Computed values

compound	space group	functional	interband ε2 at 3 eV	interband ε2 at 5 eV
NbNi4Pd	F-43m	DFT (r2SCAN)	17	7.7